Simulation summary

formula, space group, experiment, method, remark, result
Ga3Pd5, #65, -, r2SCAN meta-GGA, -, spectral width of the hyperbolic region 0.00 eV; C*ab 3; perceptual lightness L* 81; color coordinate a* -2; CIELAB b* 2; minimum plasma energy over polarizations 4.43 eV
NaOCN, Pnma, -, r2SCAN meta-GGA, -, volume per atom 13.7 A^3/atom
Pd2BaP2, #123, -, r2SCAN+rVV10, -, density 6.66 g/cm3; energy relative to competing phases -10 meV atom⁻¹; E_coh 4.55 eV/atom; DOS(EF) 0.20 per eV per atom
SbSBr, #11, "SbSBr (Pnma): optical gap 2.2 eV (approximate, light absorption)", r2SCAN+D4, -, calculated direct band gap 1.79 eV
Sc5Si3, #193, density 3.299 g/cm³ (X-ray), r2SCAN meta-GGA, -, density 3.27 g/cm3; energy relative to competing phases -90 meV atom⁻¹; E_coh 5.08 eV/atom; DOS(EF) 0.60 per eV per atom
ilmenite-type ZnGeO3, R-3, -, r2SCAN meta-GGA, -, magnetic moment per atom 0.00 μ_B/atom
Hg4Mg2YLu, #123, -, r2SCAN meta-GGA, -, intrinsic resistivity at 300 K 10.7 uOhm cm
Ti2NbC3, P63/mmc, -, r2SCAN meta-GGA, -, magnetic moment per atom 0.00 μ_B/atom
tetragonal SnF2, -, -, r2SCAN+rVV10, -, frequency of the highest optical mode at q = 0 neglecting LO–TO splitting 448 cm^-1; wavenumber of the most intense Raman band in the 120–400 cm⁻¹ region 368 cm^-1; Raman scattering efficiency of the strongest peak in the 120–400 cm⁻¹ range 105.0 10⁻⁹ per cm and steradian; total Raman scattering efficiency in the 120–400 cm⁻¹ range (excluding LO modes) 156.6 10⁻⁹ per cm and steradian; integrated intensity of the strongest Raman peak between 120 and 400 cm⁻¹ relative to the whole spectrum 27 %
PdBaP, #187, -, optB86b-vdW, -, density 6.32 g/cm3; energy relative to competing phases 35 meV atom⁻¹; DOS(EF) 0.48 per eV per atom
WSnPd2S4, #121, -, HSE06 hybrid DFT, -, calculated band-gap energy 0.46 eV
LiRuIn2, F-43m, -, r2SCAN meta-GGA, the magnetic order is undecided, max. atomic moment 0.34 Bohr magnetons; saturation magnetisation μ_0M_s 0.00 T; magnitude of the spin polarization at the Fermi level 0.0 %; energy gain of the FM state over the most stable alternative spin configuration -1.2 meV per magnetic atom